First-principles data

polar orthorhombic (Pca21) ZrO2 with Si on 6.25% of the cation sites, (111) film at 0% biaxial strain, one quasi-random Zr30Si2O64 cell / r2SCAN+rVV10 / mean Born effective charge of Si: 4.16 e / mean Born effective charge of Zr: 5.34 e / mean Born effective charge of O: -2.63 e
the reaction Rh(EtCp)(chd)* → Rh(cyclo[C(CHCH3)CHCHCHCH])(chd)* + H* on Rh(111), chd: 1,3-cyclohexadiene / RPBE//rev-vdW-DF2 (remark: the reactant is unbound in this method, so this means little) / activation barrier from the adsorbed reactant: 0.55 eV
amorphous Al$_2$O$_3$ with no terminating surface groups, reaction MoOCl4 → MoOCl3* + Cl*, in-plane cell area 1.11 nm² / rev-vdW-DF2//r2SCAN+rVV10 (remark: r2SCAN+rVV10 missed its lab check on barriers; one patch of a glass that a learned potential made) / transition-state energy (relative to the separated reactants): -1.24 eV
BrF$_3$ + F⁻ channel of DEA to gaseous BrF$_4$ / ωB97M-V//ωB97X-D3(BJ) (remark: not checked against measurements) / thermochemical threshold energy at 0 K: -2.27 eV
amorphous InGaZnO4 of low density (5.53 g/cm³), O atom (bonded to 1 In and 2 Ga; 2.70 Å from the defect) at an O vacancy (charge 0; the missing O was bonded to 2 In and 1 Ga; nearest metals Ga at 1.8 Å, In at 1.8 Å, In at 2.7 Å, Ga at 2.9 Å and Zn at 3.3 Å) / r²SCAN (remark: such values missed their lab check; a learned potential made the glass) / quadrupole coupling C_Q of ¹⁷O: 5.29 MHz / field-gradient asymmetry η: 0.22
gaseous Cu(acac), name: (acetylacetonato)copper / PBE0-D3(BJ)//ωB97X-D3(BJ) (remark: not checked against measurements; the double hybrid and the other functionals disagree) / vertical ionization energy: 7.84 eV / adiabatic ionization energy: 7.48 eV
gas-phase reaction ZrCl2(OiPr)2 → ZrCl2(OiPr) + OiPr / a collision-limit estimate on ωB97M(2)//PBE0-D3(BJ) (remark: not checked against measurements) / log10 of an upper bound on the high-pressure rate constant in s⁻¹ (200 °C): -34.3 / log10 of an upper bound on the high-pressure rate constant in s⁻¹ (300 °C): -24.8 / log10 of an upper bound on the high-pressure rate constant in s⁻¹ (400 °C): -18.1
pair of neutral B and Te atoms in vacuum, lowest-energy state found, with respect to the isolated atoms / scalar-relativistic CCSD(T) (remark: not checked against measurements) / interaction energy (1 Å apart): 53.04 eV / interaction energy (1.1 Å apart): 34.12 eV / interaction energy (1.2 Å apart): 20.98 eV / interaction energy (1.3 Å apart): 11.84 eV / interaction energy (1.4 Å apart): 5.627 eV / interaction energy (1.5 Å apart): 1.524 eV
unsupported 4-cation-layer HfO$_2$ (110) slab cleaved from the tetragonal P42/nmc phase, hkl relative to a 3.6 Å × 3.6 Å × 5.2 Å cell, unpassivated, symmetry enforced / one-shot HSE06 on r2SCAN+rVV10 orbitals and geometries (remark: not checked against measurements; keeps its phase only while its symmetry is held) / surface energy (mean of both faces): 2.10 J/m2 / energy relative to the bulk monoclinic (P21/c) phase: 1007.8 meV per cation
bare cubic TaN(100), distorted, reaction BuPO3H2 → O2P(OH)Bu* + H* (by O-H scission, with the H going to the surface's N; BuPO3H2 = butylphosphonic acid), 1.54 nm² supercell, gas pressure 10 Pa / transition-state theory on r2SCAN+rVV10 (remark: this method missed its lab check on sticking probabilities; a structure isn't fully relaxed; an upper limit; no saddle was found; the ideal slab's distortion is peculiar to this cell) / log10 of the reaction probability per collision (250 °C): 0.0
perovskite SrTiO3 with 1 La for Sr and 1 Al for Ti in 4 formula units, lowest arrangement found, (001) film clamped to the lattice of SrRuO3, space group P1, pseudocubic axes a ≤ b / LDA (remark: not checked against measurements; for one orientation of the dopants; omits the quantum motion that keeps real SrTiO3 non-polar; includes local shifts around the defects) / mean polar displacement of Ti along a: 0.020 Å / mean polar displacement of Ti along b: 0.005 Å / mean polar displacement of Ti along c: 0.007 Å
quartz (SiO$_2$) (P3$_2$21), point defect $\mathrm{Pb_{Si}}$, charge +1, spin 1/2, about C1 symmetry, nucleus: Si with 4 O at 1.58 to 1.70 Å, 1.7 Å from the atom with the most spin / PBEsol on HSE06 geometries (remark: HSE06, which gave the structure, may spread the hole too far; the isotropic part lacks core polarization) / isotropic ²⁹Si hyperfine coupling a: 23.0 MHz / axial ²⁹Si hyperfine coupling b (A∥ = a + 2b): 0.24 MHz
reaction AlH(Cp)* → AlH* + (Cp)* on Al/Ir-terminated IrAl(110) / optB88-vdW//rev-vdW-DF2 (remark: this method puts whole depositions too far uphill) / reaction energy (each species adsorbed separately): 0.10 eV
Ru$_2$Si (Pnma), Si on Ru's site paired with one Ru vacancy / RPBE (remark: the same calculation in r2SCAN missed its lab check on diffusion in compounds) / effective formation energy (stoichiometric crystal at 300 °C): 2.14 eV
clean NiAl(110), C atom (in C2H5; bonded to 2 H and C, and to Al and 2 Ni of the surface) of reacted GaEt3 (split into C4H10Ga (on Al and Ni) and C2H5 (on Al and Ni)), 1.08 nm⁻² coverage / r2SCAN ΔSCF on r2SCAN+rVV10 geometries (remark: its lab check passed, but had no case like this; other products may be lower) / core-level C 1s binding energy (from the Fermi level, calibrated to one measured line): 283.89 eV
α-MoSi$_2$, point defect $\mathrm{Zr_{Mo}}$ / RPBE (remark: not checked against measurements) / lowest principal value of the elastic dipole (positive if it expands the crystal): 8.2 eV / middle principal value of the elastic dipole (positive if it expands the crystal): 8.2 eV / highest principal value of the elastic dipole (positive if it expands the crystal): 16.0 eV
aq. reaction producing SiF(OH)$_2$(CH$_3$) + SiH$_3$(NH$_2$) from Si(OH)$_2$(CH$_3$)(NHSiH$_3$) + HF, purely implicit solvation in pure water, undissociated molecules at 1 M / LC-ωPBE-D3(BJ)/SMD//B3LYP-D4 (remark: checked against only a few measurements; the continuum hydrates HF too weakly) / Gibbs energy of reaction at 25 °C: -72.3 kJ/mol
a-Si$_3$N$_4$ surface bearing 4.3 NH$_2$ groups and 4.3 NH groups per nm², reaction N-H* + SiMe2(NMe2)2 → N-SiMe2(NMe2)* + HNMe2 (SiMe2(NMe2)2 = bis(dimethylamino)dimethylsilane), 1.16 nm² supercell, gas pressure 10 Pa / transition-state theory on ωB97M-V//r2SCAN+rVV10 (remark: r2SCAN+rVV10 missed its lab check on sticking probabilities; its edge-sharing tetrahedra may be unusually reactive; one patch of a glass that a learned potential made; the slab has a lower form) / Arrhenius activation energy of the reaction from the adsorbed state (250 °C): 1.49 eV / log10 of the rate constant of the reaction from the adsorbed state in s⁻¹ (250 °C): -3.0 / log10 of the reverse rate constant in s⁻¹ (250 °C): -4.5 / log10 of the reaction probability per collision (250 °C): -13.9
amorphous In-Ga-O with In:Ga = 1:2, Ga atom (bonded to 4 O at 1.83 to 1.91 Å), defect-free, melt-quenched sample 2 / r2SCAN with semicore states (remark: such values missed their lab check; a learned potential made the glass) / quadrupole coupling C_Q of ⁷¹Ga: -16.8 MHz
wurtzite Zn$_{0.67}$Mg$_{0.33}$O with Na on 4.17% of the cation sites and compensating vacancies on 2.08% of the O sites, no applied stress, one quasirandom Zn$_{30}$Mg$_{16}$Na$_2$O$_{47}$ supercell, lowest-energy route found for polarity inversion of 48 f.u., path unconstrained / LDA (remark: not checked against measurements; its saddle is one of uniform reversal) / switching barrier: 42.0 meV per formula unit
gas-phase dissociative electron attachment e⁻ + SnMeI → SnI⁻ + CH3 / PBE0-D3(BJ)//ωB97X-D3(BJ) (remark: not checked against measurements) / thermochemical threshold energy at 0 K: 0.72 eV
baddeleyite (ZrO$_2$), $\mathrm{F_{O}}$–$\mathrm{N_{O}}$ pair, ground-state configuration in each charge state / HSE (remark: the supercell may bias an open shell's anisotropy; unreliable, as a carrier is only weakly bound; not checked against measurements) / lowest principal value of the elastic dipole (positive if it expands the crystal) (charge -1, Fermi level at the valence band top): 0.7 eV / middle principal value of the elastic dipole (positive if it expands the crystal) (charge -1, Fermi level at the valence band top): 2.8 eV / highest principal value of the elastic dipole (positive if it expands the crystal) (charge -1, Fermi level at the valence band top): 8.3 eV
Si–Si cleavage through H$_3$PO$_4$-assisted water attack on SiH$_2$(SiH$_3$)-SiH$_3$ (a molecular model of silicon) in aqueous solution, 3 more waters included explicitly, 1 mol dm⁻³ etchant, proceeds directly with no adduct / ωB97M-V/SMD//B3LYP-D4 (remark: this method missed its lab check) / Gibbs energy of the reactant complex relative to the separated reactants (25 °C): 25.7 kJ/mol / Gibbs energy of the transition state relative to the separated reactants (Si-O forms, Si-Si breaks and 3 H transfers, 25 °C): 143.0 kJ/mol / Gibbs energy of the product complex relative to the separated reactants (25 °C): -32.5 kJ/mol
amorphous In-Ga-O with In:Ga = 1:1, In atom (bonded to 6 O; to 5 O without the defect; 3.12 Å from the defect) at interstitial H (charge -1; as H on metal; nearest metals Ga at 1.8 Å, In at 2.0 Å, In at 2.7 Å, In at 3.1 Å and In at 3.4 Å) / r²SCAN (remark: such values missed their lab check, which had only other elements; a learned potential made the glass; usually not the lowest form at this charge; includes a lasting rearrangement of the glass) / quadrupole coupling C_Q of ¹¹⁵In: -231 MHz / field-gradient asymmetry η: 0.65
amorphous In-Ga-Zn-O (In:Ga:Zn = 4:2:3), In atom (bonded to 5 O; 3.67 Å from the defect) at an O vacancy holding one H (charge -1; as H on metal; the missing O was bonded to 3 In and 1 Zn; nearest metals In at 1.9 Å, In at 2.2 Å, In at 2.2 Å, In at 2.4 Å and Zn at 2.9 Å) / HSE06 on r2SCAN geometries (remark: such values missed their lab check, which had only other elements; a learned potential made the glass; it may ionize in a larger cell; metals trap two of the electrons, and in HSE06 such forms are almost never as stable as charge +1) / quadrupole coupling C_Q of ¹¹⁵In: -82 MHz
an extra Cu atom in amorphous SiOCN with 11% H, charge +2, Fermi level at mid-gap, mean over cells' lowest sites / DD-PBE0 on r2SCAN geometries (remark: not checked against measurements; the glass is a bond-switching model) / solution energy (against a free Cu atom): 0.93 eV
W (Im$\bar{3}$m), In on W's site at the coherent twin boundary on (112) / r²SCAN (remark: not checked against measurements) / segregation energy (on the site nearest the fault plane, negative if bound): -0.167 eV / segregation energy (on the lowest site near the fault, negative if bound): -0.374 eV
reaction SiCH3* + H* → CH4* + Si* on Si-terminated MnP-type RhSi(011) (axes b < a < c) / optB88-vdW//rev-vdW-DF2 (remark: the same calculation in rev-vdW-DF2 missed its lab check) / activation barrier from the separately adsorbed reactants: 1.82 eV
hydrolysis of the Ga–P bond in the GaP cluster model Ga(OH)$_2$(H$_2$O)-PH$_2$ by H2O in aqueous solution, hydrolyzed in pure water, 2 more waters included explicitly / ωB97M-V/C-PCM//B3LYP-D4 (remark: this method missed its lab check; includes the metal's uptake of water; the metal may hold too few waters) / Gibbs energy of the reactant complex relative to the separated reactants (25 °C): -13.5 kJ/mol / Gibbs energy of the first transition state relative to the separated reactants (H transfer, 25 °C): 59.5 kJ/mol / Gibbs energy of the intermediate relative to the separated reactants (with the bond whole and no new group other than water on the metal, 25 °C): 17.7 kJ/mol / Gibbs energy of the product complex relative to the separated reactants (25 °C): -12.1 kJ/mol
gaseous [Mg(OSiMe3)2]2 / PBE0-D3(BJ) / shortest Mg-O distance (centre to ligand): 1.796 Å / longest Mg-O distance (centre to ligand): 1.943 Å / intrinsic atomic orbital charge on the central Mg: 1.69 e / Bader charge on the central Mg: 1.75 e / distance between the two central atoms: 2.803 Å
CH$_3$C(C)OH_ads → CH$_3$C(C)O_ads + H_ads step on the Ru/Si-terminated surface of CsCl-type RuSi(110) / r2SCAN+rVV10//rev-vdW-DF2 (remark: not checked against measurements) / reaction energy (each species adsorbed separately): 0.05 eV
Al$_3$Ru$_2$ (I4/mmm), off-center O on Al's site, Al 4e site / GGA-PBEsol (remark: not checked against measurements) / formation energy relative to that of O's most stable site (extreme Ru-rich limit, where a native defect costs no energy): 0.48 eV / formation energy relative to that of O's most stable site (extreme Al-rich limit, where a native defect costs no energy): 3.47 eV / formation energy relative to that of O's most stable site (chemical potentials midway between their two extremes): 1.65 eV